Formula & Space group & System & Theory & Remark & Result \\
\hline
rock-salt RbCl & - & - & DFT-LDA & - & directionally averaged hole effective mass (harmonic mean) 1.382 m₀ \\
Ga2Al7P3As6 & Cm, No. 8 & - & r²SCAN & - & directionally averaged hole effective mass (harmonic mean) 0.269 m₀ \\
PbGe3STe2Se & Pm, No. 6 & - & DFT-LDA & doubtful: the gap is so narrow that the bands may be inverted & directionally averaged hole effective mass (harmonic mean) 0.704 m₀ \\
SnSiO4 & C2221 & - & GGA-PBE & doubtful & directionally averaged hole effective mass (harmonic mean) 3.939 m₀ \\
ordered GeS0.5Se0.5 & P21/m, No. 11 & nanosheet, 1-layer slab & rev-vdW-DF2 & - & directionally averaged hole effective mass (harmonic mean) 0.287 m₀ \\
HfSnGe4Si2O16 & Cm & - & GGA-PBEsol & - & directionally averaged hole effective mass (harmonic mean) 1.436 m₀; SnGe2SiO8–HfGe2SiO8 mixing energy (Pm endmembers as reference) 4.254 meV per atom \\
Zr2SrBaO6 & I-42m, No. 121 & - & GGA-PBEsol & doubtful & directionally averaged hole effective mass (harmonic mean) 2.357 m₀ \\
BN & P-6m2, No. 187 & nanosheet, 3-layer slab & non-SCC DFTB+LJ (tight binding) & - & directionally averaged hole effective mass (harmonic mean) 0.655 m₀ \\
ZrNCl & R-3m, No. 166 & - & PBE+D3(BJ) & - & directionally averaged hole effective mass (harmonic mean) 0.914 m₀ \\
SnTlCsCl6 & F-43m, No. 216 & - & GGA-PBEsol & doubtful & directionally averaged hole effective mass (harmonic mean) 1.582 m₀ \\
BiSb3O4Br4 & I4mm, No. 107 & - & DFT-LDA & - & directionally averaged hole effective mass (harmonic mean) 0.794 m₀; BiOBr–SbOBr mixing energy (P4/nmm endmembers as reference) -4.064 meV per atom \\
In2Al6Te2Se3S3 & P3m1, No. 156 & - & PBE+D3(BJ) & - & directionally averaged hole effective mass (harmonic mean) 0.674 m₀; In8Te2Se3S3–Al8Te2Se3S3 mixing energy (P3m1 endmembers as reference) 24.46 meV per atom; largest normal-mode wavenumber at the simulation cell's Brillouin-zone center 450.1 cm⁻¹ \\
Cd8Se3STe4 & P3m1, No. 156 & - & GGA-PBEsol & doubtful: the gap is so narrow that the bands may be inverted & directionally averaged hole effective mass (harmonic mean) 0.131 m₀ \\
La2InScO6 & R3 & - & optB88-vdW & - & directionally averaged hole effective mass (harmonic mean) 1.957 m₀ \\
1T-HfS2 & P-3m1, No. 164 & nanosheet, 1-layer slab & PBE+D3(BJ) & - & directionally averaged hole effective mass (harmonic mean) 0.252 m₀ \\
TiMg2GeO6 & R3, No. 146 & - & DFT-LDA & - & directionally averaged hole effective mass (harmonic mean) 1.540 m₀; largest normal-mode wavenumber at the simulation cell's Brillouin-zone center 710.3 cm⁻¹; MgGeO3–MgTiO3 mixing energy (R-3 endmembers as reference) 26.35 meV per atom \\
YPb2VO6 & Amm2 & - & vdW-DF & - & directionally averaged hole effective mass (harmonic mean) 0.775 m₀ \\
Na4SiGeSO5 & Cm & - & GGA-PBE & doubtful & directionally averaged hole effective mass (harmonic mean) 4.257 m₀ \\
ordered Sc0.75Ga0.25N & C2/m, No. 12 & - & GGA-PBEsol & doubtful: it relaxed to a cell whose proportions differ from the given one's by over 8% & directionally averaged hole effective mass (harmonic mean) 0.459 m₀ \\
2H-WSSe & - & nanosheet, 2-layer slab & DFT-LDA & - & directionally averaged hole effective mass (harmonic mean) 1.018 m₀ \\
TiHf2Pb3O9 & Cm, No. 8 & - & GGA-PBEsol & doubtful & directionally averaged hole effective mass (harmonic mean) 0.720 m₀ \\
MoW2S3Se3 & Cm, No. 8 & - & PBE+D3(BJ) & - & directionally averaged hole effective mass (harmonic mean) 0.766 m₀ \\
Ga3Al3As4Sb2 & Cm, No. 8 & - & r²SCAN+D3(BJ) & - & directionally averaged hole effective mass (harmonic mean) 0.174 m₀ \\
In2GaAlO6 & R3 & - & AM05 & - & directionally averaged hole effective mass (harmonic mean) 1.918 m₀; In3AlO6–Ga3AlO6 mixing energy (R3 endmembers as reference) 6.568 meV per atom \\